Compound	Space group	Theory	High-frequency dielectric constant ε_∞ (r2SCAN)
ordered MgTe0.25Se0.75	I-42m	r2SCAN meta-GGA	4.47